δ-manganese(II) orthogermanate was studied in r²SCAN+U, where its average on-site harmonic force constant for manganese equals 146 N/m, its average on-site harmonic force constant for germanium equals 394 N/m and its average on-site harmonic force constant for oxygen equals 206 N/m.
rhombohedral caesium manganese chloride (CsMnCl3) (No. 166) was studied in r²SCAN+U+rVV10, where its average on-site harmonic force constant for cesium equals 25 N/m, its average on-site harmonic force constant for manganese equals 89 N/m and its average on-site harmonic force constant for chlorine equals 56 N/m.
Within r²SCAN+rVV10, orthorhombic CdTl2Br4 (No. 55) is found to have an average on-site harmonic force constant for thallium of 26 N/m, an average on-site harmonic force constant for cadmium of 68 N/m and an average on-site harmonic force constant for bromine of 45 N/m.
Within DFT (r2SCAN), rhombohedral ordered MgSe0.5S0.5 (No. 166) is found to have an average on-site harmonic force constant for magnesium of 69 N/m, an average on-site harmonic force constant for selenium of 104 N/m and an average on-site harmonic force constant for sulfur of 94 N/m.